When Fe2TiSb (Fm-3m) is calculated with r2SCAN meta-GGA, the largest atomic moment is 1.72 μB, the magnetisation is 0.00 T and the size of the spin polarisation at Fermi level is 0.00 %.